zinc-blende GaAs [#216] was studied in r2SCAN shifted to the HSE06 gap, where its α_dir(589 nm) equals 4.6 per μm and its photovoltaic efficiency limit of a 0.5 μm film from direct optical transitions equals 30.6 %. Rb2Ni(SeO4)2·6H2O [#14] was studied in r2SCAN+U, where its magnetic moment on the nickel atom equals 1.74 μB.